Compound, Symmetry, System, Method, Remark, Result
"hydroxylated hexagonal La2O3(0001), with 10.0 OH per nm²", -, "surface O atom (bonded to H and 2 La; 0.2 Å above the adsorbate-free surface's top heavy atom) beside reacted F2 (split into 2 × F (on La)), coverage 0.83 per nm²", HSE06 ΔSCF on r2SCAN+rVV10 geometries, "its lab check passed, but had no case like this; one of several forms of this termination; the surface is metastable, as it has a lower form; the substrate's O line converged slowly; other products may be lower; a little less sure, as it converged slowly", ΔEB(O 1s) relative to the substrate line 2.18 eV
a-HfO2-coated a-InGa3Zn2O8, -, "O atom (bonded to 1 Al at 1.94 Å, 1 Ga at 2.10 Å and 2 Hf at 2.27 to 2.28 Å; bonded to the added Al; 0.9 Å into the amorphous InGa3Zn2O8 from the interface) at Al on Ga's site with added H (charge +1; 1.4 Å into the amorphous InGa3Zn2O8 from the interface) in a stack", HSE06 ΔSCF, atoms' shifts narrowly missed their lab check; one small model of the interface, oxygen 1s binding energy minus its average over the interior of the amorphous InGa3Zn2O8 lacking the defect -0.23 eV
wurtzite BeO, P63mc, "B on Be's site next to a vacancy of Be, charge -1, atom: O with 3 Be at 1.53 to 1.55 Å, 1.8 Å from the defect", r2SCAN ΔSCF, such values missed their lab check, O 1s core-electron binding energy shift (ΔCEBE) relative to the pristine lattice -2.19 eV; O 1s initial-state CLS vs. defect-free bulk -2.30 eV; final-state contribution to the O 1s core-level shift relative to the perfect crystal 0.11 eV
ordered Hf0.5Zr0.5O2, "Pc, No. 7", "vacancy–tungsten defect pair (Va_{O}–W_{Hf}), polar orthorhombic phase, Hf and Zr in alternate (001) planes, charge +2, on the O site with 2 Hf at 2.13 to 2.25 Å and 2 Zr at 2.13 to 2.26 Å, atom: O with 1 W at 1.85 Å, 1 Hf at 2.27 Å and 1 Zr at 2.29 Å, 1.9 Å from the defect", r2SCAN ΔSCF, such values missed their lab check; the ground state's spin is unsure, "oxygen 1s core-electron binding energy minus its value at the same site in the defect-free lattice 1.02 eV; O 1s core-level binding energy shift relative to the average over O sites in the perfect crystal 0.80 eV; initial-state term of ΔEB(O 1s) (defective minus perfect crystal, same site) 1.42 eV; ΔEB(O 1s) due to final-state effects (vs. the same site in the pristine host) -0.40 eV"
W(110)/a-SiO2/W(110) (+1.8 O/nm²), -, O atom (bonded to 2 Si at 1.62 to 1.65 Å with an angle of 141°; 1.9 Å from the defect's centre; 3.3 Å into the amorphous SiO2 from the electrode's outer plane) at an O vacancy (1.7 Å into the amorphous SiO2 from the electrode's outer plane) in a stack, r2SCAN ΔSCF, "atoms' shifts narrowly missed their lab check; one small model of the interface; the stack has a lower, rebuilt form", change in the same atom's O 1s binding energy on introducing the defect -0.72 eV
amorphous In-Ga-Zn oxide (In:Ga:Zn = 2:1:3), -, "O atom (of a hydroxyl; neighbours In at 2.16 Å (which has 6 O), Zn at 2.21 Å (5 O), In at 2.27 Å (6 O); H at 0.993 Å; 0.99 Å from the defect) at interstitial H (charge -1; as a hydroxyl; nearest metals Zn at 2.4 Å, Ga at 2.4 Å, In at 2.6 Å, In at 2.8 Å and Zn at 3.0 Å)", HSE06 ΔSCF on r2SCAN geometries, "a learned potential made the glass; metals trap two of the electrons, and in HSE06 such forms are almost never as stable as charge +1; without the cell's charged background, about 0.2 eV higher per unit of positive charge", oxygen 1s core-level binding energy minus its mean value in the film without defects 1.01 eV
In2O3 (amorphous), -, "O atom (neighbours In at 2.14 Å (which has 5 O), In at 2.15 Å (6 O), In at 2.21 Å (5 O), In at 2.38 Å (6 O); 2.42 Å from the defect) at an O vacancy (charge 0; the missing O was bonded to 4 In; nearest metals In at 2.0 Å, In at 2.2 Å, In at 2.5 Å, In at 2.5 Å and In at 3.4 Å)", r2SCAN ΔSCF, not checked against measurements; a learned potential made the glass; it may ionize in a larger cell, oxygen 1s core-level binding energy minus its mean value in the film without defects -0.25 eV
aminated m-HfO2(001) with 3.8 bridging NH2/nm² and 3.8 bridging OH/nm², -, "O atom (in C7H5CoO2; bonded to C, and to Hf of the surface) of reacted CoCp(CO)2 (turned into C7H7CoNO2 (with NH2 from the slab, on Hf)), adsorbate coverage of 0.95 per nm²", r2SCAN ΔSCF on r2SCAN+rVV10 geometries, "not checked against measurements; the surface is metastable, as it has a lower form; other products may be lower", core-level O 1s binding-energy shift (relative to O bonded to C in gaseous CoCp(CO)2) -1.95 eV; initial-state part of the O 1s shift (relative to O bonded to C in gaseous CoCp(CO)2) -0.65 eV; final-state (screening) part of the O 1s shift (relative to O bonded to C in gaseous CoCp(CO)2) -1.30 eV